1. magnesium gallium vanadium oxide (Mg7GaV8O16) in P-1: r2SCANh energy of formation -2.61 eV per atom
2. cubic Laves phase PuNi2 in Fd-3m: r²SCAN energy of formation -0.30 eV per atom
3. lanthanum gold oxide (La3AuO) in Pnma, (121)-oriented surface: r²SCAN work function 2.51 eV
4. manganese rhodium silicide (MnRhSi) in Pnma: r²SCAN spin polarisation of the current, negative for the minority spin 51 %, lowest plasma frequency of any direction 3.06 eV, highest plasma frequency of any direction 3.52 eV, resistivity times mean free path 23.4 10⁻¹⁶ Ω m², resistivity times mean free path, along the best axis 19.8 10⁻¹⁶ Ω m², resistivity times mean free path, along the worst axis 27.7 10⁻¹⁶ Ω m²
5. zinc gallium sulfide (ZnGa2S4) in P-42m, (101)-oriented surface, same facet, different termination: r²SCAN (remark: may be polar) surface energy 0.75 J/m²
6. praseodymium cobalt carbide (Pr3CoC4) in C2/m: r²SCAN density 6.68 g/cm³, energy above competing phases 8 meV/atom, states at Fermi level 0.17 per eV per atom
7. Ga2 O7 Si2 in C2/c: an optimally tuned hybrid (PBE-based) tuned share of exact exchange at short range 34.2 %, spread of the Wannier function that it's tuned on 0.87 Å²
8. As4 Be1 Si2 Zn1 in I-4, sulfur incorporated on the arsenic sublattice: the study of a defect in HSE06 (with r2SCAN's lattice and size correction) defect's acceptor level by HSE06, above the valence-band top 1.56 eV, defect's deepest level by HSE06, from the nearer band edge 0.31 eV, S's donor level below the conduction-band bottom, by HSE06 0.31 eV
9. Al3 S3 Se1 in I-43m: r²SCAN shear modulus 43 GPa, Young's modulus 107 GPa
10. Ba-Mg-Al compound Ba2Mg2Al15 in R-3m: r2SCAN+rVV10 shear modulus 35 GPa, Young's modulus 89 GPa
11. LiBeN in P21/c, (100) surface, against: water: r2SCAN+rVV10 semilocal ionisation energy 3.60 eV, semilocal electron affinity 0.41 eV
12. ordered Ta0.5Nb0.5S2 in Pm: vdW-DF3-opt2 volume 19.2 Å³ per atom